First-principles data

- Ga2Mn2YC [No. 123], -3% [100] uniaxial strain, lateral dimensions fixed: HISS density of states within about 0.2 eV of the Fermi energy 0.291 states/eV per atom, spin polarisation near the Fermi level -7.83 %, highest spin moment of any atom 3.467 Bohr magnetons, ΔE vs. the undeformed cell 10.51 meV atom⁻¹, uniaxial stress σ (positive in tension) -7.291 GPa
- Cu2Ti3 [No. 139], at 8 GPa: BLYP density of states within about 0.2 eV of the Fermi energy 1.056 states/eV per atom
- ruthenium monoboride (RuB) [No. 71]: GGA-PBEsol density of states within about 0.2 eV of the Fermi energy 0.294 states/eV per atom, average vF 6.438 10⁵ m/s, modulus of rigidity (Hill average) 158.2 GPa, isotropic Young's modulus in the Voigt–Reuss–Hill (VRH) scheme 406.3 GPa, relative energy E_rel (reference: P-6m2 structure) 22.79 meV atom⁻¹, Poisson's ratio (Hill) 0.284
- Al2In [No. 139]: HSE density of states within about 0.2 eV of the Fermi energy 0.398 states/eV per atom
- GaHfCo2 [No. 123], -3% isotropic strain within the (001) plane: r²SCAN density of states within about 0.2 eV of the Fermi energy 0.459 states/eV per atom, average vF 3.995 10⁵ m/s, ΔE vs. the undeformed cell 20.00 meV atom⁻¹, ⟨σ∥⟩ (tension positive) -8.844 GPa
- CrB-type tungsten monoboride, -1.2% [010] uniaxial strain: r2SCAN+rVV10 density of states within about 0.2 eV of the Fermi energy 0.362 states/eV per atom, average vF 7.144 10⁵ m/s
- NbSnS3Se [No. 156]: r2SCAN+SOC density of states within about 0.2 eV of the Fermi energy 0.402 states/eV per atom
- CaMgZn2Al [I-4m2]: r2SCAN+D4 density of states within about 0.2 eV of the Fermi energy 0.459 states/eV per atom
- Zr2N [No. 136]: GGA-PBEsol density of states within about 0.2 eV of the Fermi energy 0.511 states/eV per atom
- AgNi3Ru2 [No. 123]: vdW-DF-cx density of states within about 0.2 eV of the Fermi energy 1.349 states/eV per atom
- CdPd5As [No. 123]: rVV10 density of states within about 0.2 eV of the Fermi energy 0.368 states/eV per atom
- RuW3 [No. 223]: rMS-RPBEl density of states within about 0.2 eV of the Fermi energy 1.022 states/eV per atom